First-principles data

r2SCAN+rVV10 predicts that the reaction C3H8(g) → CH(CH3)2* + H* (dissociative adsorption; CH(CH3)2 goes to the Ga rest atom and H to the Ga adatom) at an adatom and the nearest rest atom (bare Ga and bare Ga) on bare GaN(0001)-2×2 surface with Ga adatoms (1.05 nm² surface cell) has a C-Ga distance at the transition state (a bond that the reaction forms) of 2.22 Å, a H-Ga distance at the transition state (a bond that the reaction forms) of 1.93 Å, a C-H distance at the transition state (a bond that the reaction breaks) of 1.65 Å and a lower bound on the transition state's imaginary frequency of 1047 cm-1. r2SCAN+rVV10 predicts that the reaction Ga(CH3)2* → GaCH3* + CH3* (decomposition of an adsorbed fragment; the group's CH3 moves to a surface Ga atom that is two bonds from its site, and its Ga atom bonds to a surface As atom that is bonded to its site) at a threefold atom at the trench's edge and the dimer atom that it bears (Ga-CH3 and As-Ga(CH3)2) on β2 phase of the otherwise clean GaAs(001)-(2×4) surface (2.55 nm² surface cell) (remark: the surface rearranged as it relaxed) has a C-Ga distance at the transition state (a bond that the reaction forms) of 2.16 Å, a Ga-As distance at the transition state (a bond that the reaction forms) of 2.33 Å, a Ga-C distance at the transition state (a bond that the reaction breaks) of 2.29 Å and a lower bound on the transition state's imaginary frequency of 114 cm-1.